Calculated properties

| Compound | Space group | System | Theory | Result |
|---|---|---|---|---|
| CrB-type yttrium monosilicide | - | Si 2p3/2 core level | HSE06 | electron binding energy with the Fermi level taken as zero 98.87 eV |
| BiZrSc | No. 129 | - | r2SCAN | TCR at 300 K 0.36 % per K; volume resistivity at 77 K 9.1 μΩ·cm; 8 nm wire resistivity at 300 K along the best of three axes 53 μΩ·cm; current-weighted carrier mean free path ℓ (300 K) 3.5 nm; transport relaxation time τtr (Drude model, 300 K) 8.8 fs; electron thermal conductivity ke at 300 K (WF law) 14 W/(m·K) |
| PdLaSbO6 | No. 149 | at T = 300 K | r2SCAN | cubic force at classical thermal amplitudes (% of harmonic) 14; percentage contribution of four-phonon processes to the scattering of heat-carrying phonons 4; percent of lattice heat conduction due to interband phonon tunneling 2 |
| CuAlTeSe | I212121 | electrons | r2SCAN + SOC | thermopower at 900 K for a doping level of 1e+18 cm⁻³ -432 μV K⁻¹; thermopower at 900 K for a doping level of 1e+19 cm⁻³ -243 μV K⁻¹; thermopower at 900 K for a doping level of 1e+20 cm⁻³ -109 μV K⁻¹ |